Calculated properties

Within HISS, C replacing O complexed with La replacing Hf in monoclinic HfO<sub>2</sub> (O site with Hf coordination number 4 and average bond distance 2.20 Å, supercell moment 1 μB for charge -2, 0 μB for charge -3, metastable atomic arrangement for charge -3) (remark: the pair isn't bound at some charges; the host also self-traps holes; such values missed their lab check) is found to have a FWHM at 0 K of the luminescence from hole capture by a centre of charge -3 of 0.50 eV.